DFT results

Crystal & Space group & Case & Method & Result & expt. \\
\hline
Al₅Co₄Ti₃ & Pm & point defect Mn_Ti (site 3 of 3), substitution level 1/6 & DFT (PBEsol) & lattice constant a 5.453 Å; lattice constant b 3.522 Å; lattice constant c 8.588 Å; mean distance from the doped site to its 12 nearest neighbours 2.607 Å; change in volume per atom -1.294 % & - \\
potassium chloride & Immm & point defect O_Cl, doped at 1 in 16, biaxially strained by -1% in the (110) plane & DFT (PBEsol) & lattice constant a 4.371 Å; lattice constant b 4.399 Å; lattice constant c 6.181 Å; mean distance from the doped site to its 6 nearest neighbours 2.949 Å; change in volume per atom -1.149 % & - \\
epsilon-dititanium nitride & - & - & DFT (PBEsol) & lattice constant a 4.904 Å; lattice constant c 3.004 Å; density 5.044 g/cm³; mean distance to the nearest neighbour 2.059 Å; shortest distance between two atoms 2.059 Å & a = 4.945, c = 3.034 Å (rutile), density 4.913 g/cm³ (X-ray density) \\
SnSi₂ & Imma & - & DFT (PBEsol) & lattice constant a 4.046 Å; lattice constant b 4.108 Å; lattice constant c 17.51 Å; density 3.990 g/cm³; mean distance to the nearest neighbour 2.452 Å; shortest distance between two atoms other than H 2.397 Å & - \\
IrCo2NiSi4 & Pm & Cu substituting for Co (site 1 of 2), 1 in 8 & DFT (PBEsol) & lattice constant a 5.268 Å; lattice constant b 3.186 Å; lattice constant c 5.866 Å; mean distance from the doped site to its 6 nearest neighbours 2.407 Å; change in volume per atom 1.157 % & - \\
MoTiN & P3m1 & - & DFT (PBEsol) & lattice constant a 2.993 Å; lattice constant c 4.626 Å; density 7.303 g/cm³; mean distance to the nearest neighbour 2.066 Å; shortest distance between two atoms 2.051 Å & - \\
Zr₅SiSb₃ & P6₃/mcm & - & DFT (LDA) & lattice constant a 8.511 Å; lattice constant c 5.744 Å & a = 8.569, c = 5.793 Å (Mn5Si3 type, Si-filled) \\
HfW5N6 & P-31m & - & DFT (PBE) & lattice constant a 4.990 Å; lattice constant c 5.820 Å; density 15.63 g/cm³; mean distance to the nearest neighbour 2.199 Å; shortest distance between two atoms 2.187 Å & - \\
Al₂GaScN₄ & Pm & - & DFT (PBEsol) & lattice constant a 5.142 Å; lattice constant b 3.220 Å; lattice constant c 5.600 Å & - \\
Zn₅Cd₃S₈ & P3m1 & point defect Cl_S (site 4 of 8), Cl doping level: 4.17% & DFT (r2SCAN) & lattice constant a 3.940 Å; lattice constant c 26.20 Å; mean distance from the doped site to its 4 nearest neighbours 2.651 Å; change in volume per atom 1.619 % & - \\
Pt2GeSi & Pmn21 & - & DFT (PBE) & lattice constant a 3.665 Å; lattice constant b 5.799 Å; lattice constant c 6.071 Å; density 12.64 g/cm³; mean distance to the nearest neighbour 2.482 Å; shortest distance between two atoms 2.442 Å & - \\
211 MAX phase AlNb₂C & - & point defect Si_Al, -0.75% biaxial strain in the (0001) plane (indexed on the ordered cell), 1 in 8 & DFT (PBE) & lattice constant a 3.093 Å; lattice constant c 13.90 Å; mean distance from the doped site to its 12 nearest neighbours 2.957 Å; change in volume per atom -0.766 % & - \\
In7As4Sb3 & P1 & Cd substituting for In (site 2 of 4), 1 in 14 & DFT (r2SCAN) & lattice constant a 6.301 Å; lattice constant b 7.712 Å; lattice constant c 9.938 Å; mean distance from the doped site to its 4 nearest neighbours 2.694 Å; change in volume per atom -0.542 % & - \\
PdNi₃Si₄ & Pm & point defect In_Si (site 4 of 4), In doping level: 6.25% & DFT (PBEsol) & lattice constant a 5.319 Å; lattice constant b 3.337 Å; lattice constant c 5.766 Å; mean distance from the doped site to its 8 nearest neighbours 2.616 Å; change in volume per atom 2.159 % & - \\
InGaN2 & R3m & - & DFT (PBEsol) & lattice constant a 3.350 Å; lattice constant c 16.55 Å; density 6.586 g/cm³; mean distance to the nearest neighbour 1.993 Å; mean distance from Ga to its 4 nearest neighbours 1.998 Å & - \\
HgZnTe2 & R3m & Au substituting for Zn, 1 in 7 & DFT (r2SCAN) & lattice constant a 4.464 Å; lattice constant c 22.17 Å; mean distance from the doped site to its 4 nearest neighbours 2.737 Å; change in volume per atom -0.042 % & - \\
Mg₂GeSiN₄ & P2₁ & point defect Ga_Si, substitution level 1/4 & DFT (PBEsol) & lattice constant a 5.439 Å; lattice constant b 5.108 Å; lattice constant c 6.571 Å; mean distance from the doped site to its 4 nearest neighbours 1.922 Å; change in volume per atom 1.948 % & - \\
In2GaP3 & P3m1 & Cd substituting for In (site 2 of 2), 1 in 8 & DFT (PBEsol) & lattice constant a 4.033 Å; lattice constant c 10.00 Å; mean distance from the doped site to its 4 nearest neighbours 2.511 Å; change in volume per atom -0.476 % & - \\
Ge₅SiN₈ & I4̄ & point defect S_N (next to 3 Ge), S doping level: 6.25% & DFT (PBEsol) & lattice constant a 6.930 Å; lattice constant c 6.728 Å; mean distance from the doped site to its 3 nearest neighbours 2.259 Å; change in volume per atom 4.836 % & - \\
HfCo₂Si₂ & I4/mmm & - & DFT (PBEsol) & lattice constant a 3.687 Å; lattice constant c 9.520 Å; density 9.046 g/cm³; mean distance to the nearest neighbour 2.341 Å; shortest distance between two atoms 2.213 Å & - \\
MoTiS₂Te₂ & P6̄m2 & point defect N_S, substitution level 1/8 & rev-vdW-DF2 & lattice constant a 3.273 Å; lattice constant c 13.57 Å; mean distance from the doped site to its 3 nearest neighbours 2.036 Å; change in volume per atom -2.445 % & - \\
rock-salt PbS & Fm-3m & - & DFT (LDA) & lattice constant a 5.840 Å; density 7.979 g/cm³; mean distance to the nearest neighbour 2.920 Å; shortest distance between two atoms 2.920 Å & a = 5.92 Å (galena), density 7500 kg/m³, or 7.5 g/cm³ (cubic, 299 K) \\
AlBN2 & R3m & - & DFT (PBE) & lattice constant a 2.861 Å; lattice constant c 28.09 Å; density 3.292 g/cm³; mean distance to the nearest neighbour 1.661 Å; shortest distance between two atoms 1.524 Å & - \\
zinc-blende cadmium oxide & - & - & DFT (PBEsol) & lattice constant a 5.048 Å; density 6.631 g/cm³; mean distance to the nearest neighbour 2.186 Å; mean distance from O to its 4 nearest neighbours 2.186 Å & CdO (rock-salt, Fm-3m): density 8.15 g/cm³ \\